1. AgAsO3 in #160: DFT (PBEsol) frequency of the lowest Γ-point optical mode (negative values denote imaginary frequencies) -138.8 cm-1
2. Hf3PbBa2O9 in #123: SevenNet-0 (machine-learned potential) cell volume per atom 14.7 Å3/atom